Calculated properties

HfSSe monolayer on a GaSe monolayer in AbbA CbA stacking, with HfSSe ordered Se-Hf-S from the bottom, anion positions in capital letters, lowest plane first, strained to remove the lattice mismatch
functional: optB86b-vdW
remark: not checked against measurements; sensitive to the choice of valence shells
sliding energy relative to the AbbA BaC registry: -14.20 meV per unit cell
interlayer spacing d (between the facing atomic planes): 3.105 Å